- bond cleavage in H2O* yielding OH* and H* on the (0001) facet of Ru after preadsorption of 1.9 C5H4Et per nm², simulation cell of 1.59 nm² in the surface plane: harmonic transition-state theory on optB88-vdW//rev-vdW-DF2 (remark: the same calculation in rev-vdW-DF2 missed its lab check on clean surfaces' barriers; any barrier to entering the layer is left out) log10 of the reactive uptake coefficient at 300 °C, excluding site blocking by the layer -2.8
- N2H4* → NH2NH* + H* on Mo(110) already carrying 3.6 × 10¹⁴ Br adatoms/cm², periodic surface cell of 1.12 square nanometres: harmonic transition-state theory on r²SCAN+rVV10//rev-vdW-DF2 (remark: the same calculation in rev-vdW-DF2 missed its lab check on clean surfaces' barriers; any barrier to entering the layer is left out) log10 of the reactive uptake coefficient at 300 °C, excluding site blocking by the layer 0.0